{"formula": "amorphous InGaZnO4 (a-InGaZnO4)", "case": "O atom (neighbours Ga at 1.90 Å (which has 4 O), Zn at 2.14 Å (4 O), In at 2.18 Å (4 O), Zn at 2.22 Å (4 O); 2.51 Å from the defect) at an O vacancy (charge +2; the missing O was bonded to 1 Ga and 3 Zn; nearest metals Zn at 2.1 Å, Zn at 2.1 Å, Ga at 2.1 Å, Zn at 2.3 Å and Ga at 3.1 Å)", "xc": "LAK with a full core hole on r2SCAN geometries", "remark": "such values missed their lab check; a learned potential made the glass", "defect-induced shift of the same atom's O K-edge onset [eV]": 0.13, "E_centroid(with defect) − E_centroid(without defect) for the same atom's O K-edge absorption [eV]": -0.42}
{"formula": "a-InGaO (In:Ga = 1:1)", "case": "O atom (neighbours Ga at 1.83 Å (which has 4 O), Ga at 1.92 Å (4 O), In at 2.12 Å (5 O); 3.94 Å from the defect) at an O vacancy (charge +2; the missing O was bonded to 1 In and 2 Ga; nearest metals Ga at 1.7 Å, Ga at 1.8 Å, In at 2.1 Å, Ga at 3.0 Å and Ga at 3.2 Å)", "xc": "r2SCAN with half a core hole", "remark": "such values missed their lab check; a learned potential made the glass", "defect-induced shift of the same atom's O K-edge onset [eV]": 0.51, "E_centroid(with defect) − E_centroid(without defect) for the same atom's O K-edge absorption [eV]": -0.22}
{"formula": "amorphous multicomponent oxide with In, Ga and Zn cations in a mole ratio of 1:3:6", "case": "O atom (of a hydroxyl; neighbours Zn at 2.00 Å (which has 4 O), Zn at 2.12 Å (5 O), Zn at 2.19 Å (5 O); H at 0.990 Å; 0.99 Å from the defect) at interstitial H (charge +1; as a hydroxyl; nearest metals Zn at 2.4 Å, Zn at 2.5 Å, Zn at 2.6 Å, Zn at 2.8 Å and Zn at 2.9 Å)", "xc": "r2SCAN with half a core hole", "remark": "such values missed their lab check; a learned potential made the glass; includes a lasting rearrangement of the glass", "defect-induced shift of the same atom's O K-edge onset [eV]": 1.42, "E_centroid(with defect) − E_centroid(without defect) for the same atom's O K-edge absorption [eV]": 0.88}
{"formula": "amorphous In-Ga-Zn oxide (In:Ga:Zn = 5:1:3)", "case": "O atom (neighbours In at 2.09 Å (which has 5 O), In at 2.11 Å (5 O), In at 2.15 Å (5 O); 1.93 Å from the defect) at an O vacancy (charge +2; the missing O was bonded to 4 In; nearest metals In at 2.1 Å, In at 2.4 Å, In at 2.5 Å, In at 2.6 Å and Zn at 3.7 Å)", "xc": "r2SCAN with a full core hole", "remark": "such values missed their lab check; a learned potential made the glass", "defect-induced shift of the same atom's O K-edge onset [eV]": -0.21, "E_centroid(with defect) − E_centroid(without defect) for the same atom's O K-edge absorption [eV]": -0.15}
{"formula": "amorphous multicomponent oxide with In, Ga and Zn cations in a mole ratio of 1:3:2", "case": "O atom (neighbours Ga at 1.86 Å (which has 4 O), Ga at 1.88 Å (4 O), Zn at 1.95 Å (4 O); 2.39 Å from the defect) at an O vacancy (charge 0; the missing O was bonded to 2 In, 1 Ga and 1 Zn; nearest metals In at 1.8 Å, In at 1.9 Å, Ga at 2.2 Å, Zn at 2.5 Å and Ga at 3.6 Å)", "xc": "LAK with a full core hole on r2SCAN geometries", "remark": "such values missed their lab check; a learned potential made the glass", "defect-induced shift of the same atom's O K-edge onset [eV]": 0.32, "E_centroid(with defect) − E_centroid(without defect) for the same atom's O K-edge absorption [eV]": 0.03}
{"formula": "amorphous multicomponent oxide with In, Ga and Zn cations in a mole ratio of 5:1:6", "case": "O atom (neighbours Ga at 1.91 Å (which has 4 O), Zn at 2.01 Å (4 O), In at 2.26 Å (5 O), In at 2.28 Å (5 O); 2.14 Å from the defect) at an O vacancy (charge +2; the missing O was bonded to 1 In, 1 Ga and 2 Zn; nearest metals Zn at 2.0 Å, Ga at 2.1 Å, In at 2.3 Å, Zn at 2.8 Å and Zn at 3.0 Å)", "xc": "r2SCAN with half a core hole", "remark": "such values missed their lab check; a learned potential made the glass", "defect-induced shift of the same atom's O K-edge onset [eV]": -0.33, "E_centroid(with defect) − E_centroid(without defect) for the same atom's O K-edge absorption [eV]": -0.12}
{"formula": "amorphous multicomponent oxide with In, Ga and Zn cations in a mole ratio of 1:1:2", "case": "O atom (neighbours Ga at 1.89 Å (which has 3 O), Zn at 1.98 Å (4 O), Zn at 2.07 Å (4 O), In at 2.27 Å (6 O); 2.43 Å from the defect) at an O vacancy (charge 0; the missing O was bonded to 2 Ga and 1 Zn; nearest metals Ga at 1.4 Å, Ga at 1.4 Å, Zn at 2.1 Å, In at 3.1 Å and Zn at 3.2 Å)", "xc": "r2SCAN with half a core hole", "remark": "such values missed their lab check; a learned potential made the glass", "defect-induced shift of the same atom's O K-edge onset [eV]": 0.40, "E_centroid(with defect) − E_centroid(without defect) for the same atom's O K-edge absorption [eV]": -0.40}
{"formula": "amorphous multicomponent oxide with In, Ga and Zn cations in a mole ratio of 3:1:1", "case": "O atom (neighbours Ga at 1.85 Å (which has 4 O), In at 2.15 Å (6 O), In at 2.18 Å (6 O); 3.21 Å from the defect) at an O vacancy (charge 0; the missing O was bonded to 2 In and 1 Ga; nearest metals Ga at 1.6 Å, In at 1.9 Å, In at 2.6 Å, In at 3.5 Å and In at 3.7 Å)", "xc": "r2SCAN with a full core hole", "remark": "such values missed their lab check; a learned potential made the glass; it may ionize in a larger cell", "defect-induced shift of the same atom's O K-edge onset [eV]": -0.35, "E_centroid(with defect) − E_centroid(without defect) for the same atom's O K-edge absorption [eV]": 0.13}
{"formula": "amorphous multicomponent oxide with In, Ga and Zn cations in a mole ratio of 10:1:1", "case": "O atom (neighbours In at 2.11 Å (which has 5 O), In at 2.23 Å (6 O), In at 2.25 Å (5 O), In at 2.42 Å (5 O); 2.62 Å from the defect) at an O vacancy (charge 0; the missing O was bonded to 3 In; nearest metals In at 1.8 Å, In at 1.8 Å, In at 3.0 Å, In at 3.2 Å and In at 3.5 Å)", "xc": "r2SCAN with a full core hole", "remark": "such values missed their lab check; a learned potential made the glass", "defect-induced shift of the same atom's O K-edge onset [eV]": -0.48, "E_centroid(with defect) − E_centroid(without defect) for the same atom's O K-edge absorption [eV]": -0.37}
{"formula": "amorphous multicomponent oxide with In, Ga and Zn cations in a mole ratio of 2:1:2", "case": "O atom (neighbours Zn at 1.99 Å (which has 4 O), In at 2.05 Å (4 O), In at 2.12 Å (5 O), Zn at 2.12 Å (4 O); 3.0 Å from the defect) at an O vacancy (charge 0; the missing O was bonded to 1 In, 1 Ga and 1 Zn; nearest metals Ga at 1.6 Å, Zn at 1.6 Å, In at 2.0 Å, In at 3.5 Å and Ga at 3.6 Å)", "xc": "r2SCAN with half a core hole", "remark": "such values missed their lab check; a learned potential made the glass", "defect-induced shift of the same atom's O K-edge onset [eV]": -0.54, "E_centroid(with defect) − E_centroid(without defect) for the same atom's O K-edge absorption [eV]": -0.08}
{"formula": "a-InGaO (In:Ga = 3:1)", "case": "O atom (neighbours Ga at 1.83 Å (which has 4 O), Ga at 1.87 Å (4 O), In at 2.27 Å (6 O); 2.13 Å from the defect) at an O vacancy (charge +2; the missing O was bonded to 1 In and 2 Ga; nearest metals Ga at 2.0 Å, Ga at 2.1 Å, In at 2.2 Å, Ga at 3.2 Å and In at 3.2 Å)", "xc": "r2SCAN with a full core hole", "remark": "such values missed their lab check; a learned potential made the glass", "defect-induced shift of the same atom's O K-edge onset [eV]": 0.13, "E_centroid(with defect) − E_centroid(without defect) for the same atom's O K-edge absorption [eV]": 0.08}
{"formula": "amorphous multicomponent oxide with In, Ga and Zn cations in a mole ratio of 2:2:1", "case": "O atom (of a hydroxyl; neighbours Ga at 1.91 Å (which has 5 O), Zn at 2.08 Å (5 O); H at 0.971 Å; 0.97 Å from the defect) at interstitial H (charge +1; as a hydroxyl; nearest metals Ga at 2.4 Å, Zn at 2.5 Å, Ga at 2.5 Å, Ga at 2.8 Å and In at 2.9 Å)", "xc": "r2SCAN with a full core hole", "remark": "such values missed their lab check; a learned potential made the glass; includes a lasting rearrangement of the glass", "defect-induced shift of the same atom's O K-edge onset [eV]": 2.59, "E_centroid(with defect) − E_centroid(without defect) for the same atom's O K-edge absorption [eV]": 0.75}
{"formula": "amorphous multicomponent oxide with In, Ga and Zn cations in a mole ratio of 4:2:3", "case": "O atom (of a hydroxyl; neighbours Zn at 1.97 Å (which has 4 O), In at 2.15 Å (5 O), Zn at 2.24 Å (4 O); H at 1.005 Å; 1.0 Å from the defect) at interstitial H (charge +1; as a hydroxyl; nearest metals Zn at 2.4 Å, In at 2.5 Å, Zn at 2.6 Å, In at 2.7 Å and Ga at 3.0 Å)", "xc": "LAK with a full core hole on r2SCAN geometries", "remark": "such values missed their lab check; a learned potential made the glass", "defect-induced shift of the same atom's O K-edge onset [eV]": 2.45, "E_centroid(with defect) − E_centroid(without defect) for the same atom's O K-edge absorption [eV]": 1.00}
{"formula": "amorphous multicomponent oxide with In, Ga and Zn cations in a mole ratio of 4:1:1", "case": "O atom (neighbours Ga at 1.96 Å (which has 4 O), In at 2.11 Å (5 O), In at 2.16 Å (5 O), In at 2.65 Å (6 O); 1.96 Å from the defect) at an O vacancy (charge +2; the missing O was bonded to 3 In and 1 Ga; nearest metals In at 2.2 Å, In at 2.3 Å, In at 2.4 Å, Ga at 2.4 Å and In at 3.1 Å)", "xc": "r2SCAN with a full core hole", "remark": "such values missed their lab check; a learned potential made the glass", "defect-induced shift of the same atom's O K-edge onset [eV]": -0.42, "E_centroid(with defect) − E_centroid(without defect) for the same atom's O K-edge absorption [eV]": -0.39}
{"formula": "a-InZnO (In:Zn = 1:3)", "case": "hydroxyl's O at interstitial H (charge +1)", "xc": "LAK with a full core hole on r2SCAN geometries", "remark": "such values missed their lab check; a learned potential made the glass; some sites include a lasting rearrangement of the glass", "mean shift of the O K-edge absorption onset relative to the same atom in the defect-free structure (15 sites) [eV]": 1.79, "ΔE_onset (O K-edge XAS, same atom with defect minus without, min over 15 sites) [eV]": 1.26, "defect-induced shift of the O K-edge XAS onset for the same atom (highest of 15 sites) [eV]": 2.08, "site-to-site variation in the shift of the oxygen K-edge onset (1σ, 15 sites) [eV]": 0.24, "shift in the O K-edge absorption threshold from that of the same atom with no defect, average of the 3 sites with bonds to 1 indium and 2 zinc atoms [eV]": 1.95, "shift of the onset of the O K-edge absorption (relative to the same atom without the defect, mean over the 9 sites where it's bonded to 3 Zn) [eV]": 1.86}
{"formula": "amorphous multicomponent oxide with In, Ga and Zn cations in a mole ratio of 1:1:4", "case": "O atom (of a hydroxyl; neighbours Zn at 1.96 Å (which has 4 O), Zn at 2.01 Å (4 O), In at 2.36 Å (5 O); H at 0.980 Å; 0.98 Å from the defect) at interstitial H (charge +1; as a hydroxyl; nearest metals Zn at 2.3 Å, Zn at 2.4 Å, Zn at 2.5 Å, Zn at 2.6 Å and In at 2.7 Å)", "xc": "r2SCAN with a full core hole", "remark": "such values missed their lab check; a learned potential made the glass", "defect-induced shift of the same atom's O K-edge onset [eV]": 2.39, "E_centroid(with defect) − E_centroid(without defect) for the same atom's O K-edge absorption [eV]": 0.83}
{"formula": "amorphous multicomponent oxide with In, Ga and Zn cations in a mole ratio of 2:1:1", "case": "O atom (of a hydroxyl; neighbours Zn at 1.97 Å (which has 4 O), Zn at 2.02 Å (4 O), In at 2.24 Å (6 O); H at 1.006 Å; 1.01 Å from the defect) at interstitial H (charge +1; as a hydroxyl; nearest metals Zn at 2.2 Å, Ga at 2.4 Å, Zn at 2.4 Å, In at 2.6 Å and In at 2.8 Å)", "xc": "r2SCAN with half a core hole", "remark": "such values missed their lab check; a learned potential made the glass", "defect-induced shift of the same atom's O K-edge onset [eV]": 2.36, "E_centroid(with defect) − E_centroid(without defect) for the same atom's O K-edge absorption [eV]": 1.54}
{"formula": "amorphous In2O3 (a-In2O3)", "case": "O atom (of a hydroxyl; neighbours In at 2.17 Å (which has 6 O), In at 2.35 Å (6 O); H at 0.995 Å; 0.99 Å from the defect) at interstitial H (charge +1; as a hydroxyl; nearest metals In at 2.4 Å, In at 2.4 Å, In at 2.8 Å, In at 2.9 Å and In at 3.3 Å)", "xc": "r2SCAN with half a core hole", "remark": "such values missed their lab check; a learned potential made the glass", "defect-induced shift of the same atom's O K-edge onset [eV]": 1.72, "E_centroid(with defect) − E_centroid(without defect) for the same atom's O K-edge absorption [eV]": 2.04}